| Crystal | Space group | System | Theory | Remark | Result |
|---|---|---|---|---|---|
| SrRuGa | P4/nmm, no. 129 | (101) face, 11.3-Å-thick slab | HSE06 hybrid DFT | - | calculated bandgap 0.00 eV |
| Mg₂LaInSi | I4mm, no. 107 | (100) face, 6.6-Å-thick slab | AM05 | doubtful: it includes the strain energy of another functional's geometry | surface formation energy 1.14 J/m2 |
| Pb₆STeSe₄ | Cm, no. 8 | - | MACE-MPA-0 (machine-learned potential) | - | incompressibility 43 GPa |
| Rh₅CoAl₄ | P4/mmm, no. 123 | (110) face, 6.3-Å-thick slab | HSE06 hybrid DFT | doubtful: it includes the strain energy of another functional's geometry | surface formation energy 2.06 J/m2 |